Calculated properties

We ran MACE-MPA-0 (machine-learned potential) on hexagonal Ni2B (dinickel boride) (#194) and found that its C44 is 70.03 GPa, its νH is 0.354, its vL (polycrystal) is 5.859 km/s, its polycrystalline shear wave velocity is 2.785 km/s and its elastic Debye temperature θD is 445.0 K.